Calculated properties

SrZrSi2 in Amm2; DFT (PBEsol); formation energy -0.49 eV per atom
Al3B3N4As2 in P3m1; rVV10 (remark: doubtful: it includes the strain energy of another functional's geometry); formation energy -0.11 eV per atom